Tl (0001) in contact with quartz-structured GeO₂ (0001) by r²SCAN+rVV10 => spacing 3.12 Å
Rh (001) in contact with ZrSiO₄ (101) by r²SCAN+rVV10 => spacing 2.03 Å
Re (0001) in contact with Sr-ended SrHfO₃ (010) by r²SCAN+rVV10 => spacing 2.52 Å
Au (001) in contact with Sc₂O₃ (110) by r²SCAN+rVV10 => spacing 2.19 Å
Ir (001) in contact with CaSnO₃ (001) by r²SCAN+rVV10 => spacing 1.42 Å
Cu (001) in contact with β-gallia-structured Ga₂O₃ (100) by r²SCAN+rVV10 => spacing 2.23 Å
Nb (110) in contact with BaF₂ (111) by r²SCAN+rVV10 => spacing 2.30 Å
Ru(0001) on Hf-ended SrHfO3(010) (orthorhombic perovskite structure) by r²SCAN+rVV10 => spacing 2.09 Å
Ca (111) in contact with KCl (001) by r²SCAN+rVV10 => spacing 3.36 Å
Ag (111) in contact with Mg-ended KMgF₃ (001) by r²SCAN+rVV10 => spacing 2.92 Å
Sb (0001) in contact with rutile-structured TiO₂ (101) by r²SCAN+rVV10 => spacing 2.79 Å
Ag (111) in contact with corundum-structured Al₂O₃ (112̄0) by r²SCAN+rVV10 => spacing 2.21 Å
Pb (111) in contact with bixbyite-structured In₂O₃ (110) by r²SCAN+rVV10 => spacing 2.38 Å
Nb (110) in contact with YF₃ (001) by r²SCAN+rVV10 => spacing 2.17 Å
W (110) in contact with LaScO₃ (100) by r²SCAN+rVV10 => spacing 1.61 Å
CuZn (110) in contact with polar orthorhombic hafnia-structured HfO₂ (210) by r²SCAN+rVV10 => spacing 1.84 Å